DFT results

K3Na(SO4)2 in P-3m1
functional: r2SCAN+rVV10
lowest optical vibration at Γ: 56 cm⁻¹
highest vibration at Γ, with the longitudinal shift: 1249 cm⁻¹

thallium tetrachloroaurate in C2/c
functional: r2SCAN+rVV10
lowest optical vibration at Γ: 29 cm⁻¹
highest vibration at Γ, with the longitudinal shift: 358 cm⁻¹

Na2TeI2Cl4 in C2/m
functional: r2SCAN+rVV10
lowest optical vibration at Γ: 37 cm⁻¹
highest vibration at Γ, with the longitudinal shift: 277 cm⁻¹

K3Au3Sb2 in R-3m
functional: r2SCAN+rVV10
lowest optical vibration at Γ: 36 cm⁻¹
highest vibration at Γ, with the longitudinal shift: 198 cm⁻¹

wakefieldite (yttrium orthovanadate)
functional: r2SCAN+rVV10
lowest optical vibration at Γ: 82 cm⁻¹
highest vibration at Γ, with the longitudinal shift: 974 cm⁻¹

Li2HgCl4 in I-42m
functional: r2SCAN+rVV10
lowest optical vibration at Γ: 54 cm⁻¹
highest vibration at Γ, with the longitudinal shift: 429 cm⁻¹
mean frequency of the polar vibrations: 82 cm⁻¹

Cu5AuTa2Se8 in P-42m
functional: r2SCAN+rVV10
lowest optical vibration at Γ: 30 cm⁻¹
highest vibration at Γ, with the longitudinal shift: 279 cm⁻¹

RbCaBi in P4/nmm
functional: r2SCAN+rVV10
lowest optical vibration at Γ: 47 cm⁻¹
highest vibration at Γ, with the longitudinal shift: 193 cm⁻¹

Rb3TaO4 in Pnma
functional: r2SCAN+rVV10
lowest optical vibration at Γ: 25 cm⁻¹
highest vibration at Γ, with the longitudinal shift: 849 cm⁻¹

gallium(I) tetrachloroaluminate in P4/n
functional: r2SCAN+D4
lowest optical vibration at Γ: 27 cm⁻¹
highest vibration at Γ, with the longitudinal shift: 516 cm⁻¹

Zn2MoO4F2 in C2
functional: r2SCAN+rVV10
lowest optical vibration at Γ: 92 cm⁻¹
highest vibration at Γ, with the longitudinal shift: 889 cm⁻¹
mean frequency of the polar vibrations: 228 cm⁻¹

sodium thiophosphate in Pmn21
functional: r2SCAN+rVV10
lowest optical vibration at Γ: 28 cm⁻¹
highest vibration at Γ, with the longitudinal shift: 582 cm⁻¹
mean frequency of the polar vibrations: 191 cm⁻¹

ScSF in Pmmn
functional: r2SCAN+D4
lowest optical vibration at Γ: 113 cm⁻¹
highest vibration at Γ, with the longitudinal shift: 513 cm⁻¹

calcium magnesium silicide in F-43m
functional: r2SCAN+rVV10
lowest optical vibration at Γ: 233 cm⁻¹
highest vibration at Γ, with the longitudinal shift: 327 cm⁻¹

ScOBr in Pmmn
functional: r2SCAN+D4
lowest optical vibration at Γ: 46 cm⁻¹
highest vibration at Γ, with the longitudinal shift: 636 cm⁻¹

Li2PtN2 in P-3m1
functional: r2SCAN+rVV10
lowest optical vibration at Γ: 351 cm⁻¹
highest vibration at Γ, with the longitudinal shift: 676 cm⁻¹

cesium azide in C2/m
functional: r2SCAN+rVV10
lowest optical vibration at Γ: 107 cm⁻¹
highest vibration at Γ, with the longitudinal shift: 2169 cm⁻¹

Ca2IrH6 in Fm-3m
functional: DFT-PBEsol
lowest optical vibration at Γ: 165 cm⁻¹
highest vibration at Γ, without the longitudinal shift: 1790 cm⁻¹
frequency of H in step with its own copies: 1133 cm⁻¹

NbSe2I2 in C2/m
functional: r2SCAN+rVV10
lowest optical vibration at Γ: 50 cm⁻¹
highest vibration at Γ, with the longitudinal shift: 340 cm⁻¹

TaO2I in Cmcm
functional: r2SCAN+rVV10
lowest optical vibration at Γ: 37 cm⁻¹
highest vibration at Γ, with the longitudinal shift: 806 cm⁻¹

β-hafnium nitride bromide
functional: r2SCAN+rVV10
lowest optical vibration at Γ: 83 cm⁻¹
highest vibration at Γ, with the longitudinal shift: 666 cm⁻¹
least principal static permittivity: 5.88

Li2Si5O11 in Aem2
functional: r2SCAN+rVV10
lowest optical vibration at Γ: 56 cm⁻¹
highest vibration at Γ, with the longitudinal shift: 1284 cm⁻¹

Lu2S2BrCl in Pmm2
functional: r2SCAN+D4
lowest optical vibration at Γ: 58 cm⁻¹
highest vibration at Γ, with the longitudinal shift: 350 cm⁻¹

Tl4ICl3 in Im-3m
functional: r2SCAN+rVV10
lowest optical vibration at Γ: -22 cm⁻¹
highest vibration at Γ, with the longitudinal shift: 140 cm⁻¹

TlAgI2 in I4/mcm
functional: r2SCAN+rVV10
lowest optical vibration at Γ: 23 cm⁻¹
highest vibration at Γ, with the longitudinal shift: 133 cm⁻¹

Tl2CdSe2 in I-42d
functional: r2SCAN+rVV10
lowest optical vibration at Γ: 23 cm⁻¹
top vibration frequency: 186 cm⁻¹

ThCo2H6 in P6/mmm
functional: DFT-PBEsol
lowest optical vibration at Γ: 111 cm⁻¹
highest vibration at Γ, without the longitudinal shift: 1461 cm⁻¹
frequency of H in step with its own copies: 1208 cm⁻¹

Cd2Cl3 in C2/m
functional: r2SCAN+rVV10
lowest optical vibration at Γ: 29 cm⁻¹
highest vibration at Γ, with the longitudinal shift: 237 cm⁻¹

Mg(ClO2)2 in Ccce
functional: r2SCAN+rVV10
lowest optical vibration at Γ: -70 cm⁻¹
highest vibration at Γ, with the longitudinal shift: 907 cm⁻¹

Tl2ThSnTe4 in P2/c
functional: r2SCAN+rVV10
lowest optical vibration at Γ: 29 cm⁻¹
top vibration frequency: 151 cm⁻¹

monoclinic germanium arsenide in C2/m
functional: r2SCAN+rVV10
lowest optical vibration at Γ: 55 cm⁻¹
highest vibration at Γ, with the longitudinal shift: 310 cm⁻¹

Ag2Te3 in P21212
functional: r2SCAN+rVV10
lowest optical vibration at Γ: 26 cm⁻¹
highest vibration at Γ, with the longitudinal shift: 163 cm⁻¹